{"compound": "triclinic NaCuZr₂F₁₁", "space_group": "P1̄", "method": "r²SCAN", "remark": "the magnetic order is undecided", "largest atomic magnetic moment [Bohr magnetons]": 0.80, "saturation magnetization [T]": 0.06, "min(E_non-FM) − E_FM [meV per magnetic atom]": 0.0}
{"compound": "YMg3As3", "space_group": "R3m", "method": "HSE", "theoretical min. direct gap [eV]": 1.98}
{"compound": "rhombohedral RbCeS₂", "space_group": "R3̄m", "method": "r²SCAN", "largest atomic magnetic moment [Bohr magnetons]": 1.00, "saturation magnetization [T]": 0.10, "min(E_non-FM) − E_FM [meV per magnetic atom]": 0.0}
{"compound": "rhombohedral Yb₂LuNbO₆", "space_group": "R3", "method": "r²SCAN", "ρ_calc [g/cm3]": 8.93, "formation energy with respect to competing phases [meV atom⁻¹]": 72, "cohesion energy [eV per atom]": 6.56}
{"compound": "TiPt3", "space_group": "P63/mmc", "method": "GGA-PBE", "formation enthalpy [eV per atom]": -0.85}
{"compound": "Pb4SeS3", "space_group": "R-3m", "method": "r2SCAN+rVV10", "ρ_calc [g/cm3]": 7.75, "formation energy with respect to competing phases [meV atom⁻¹]": 4, "cohesion energy [eV per atom]": 3.71}
{"compound": "KAuBr4", "space_group": "P21/c", "method": "r²SCAN", "cell volume per atom [A^3/atom]": 33.0}
{"compound": "rhombohedral K₃Ag₃BiSb", "space_group": "R3m", "method": "HSE", "theoretical min. direct gap [eV]": 1.65}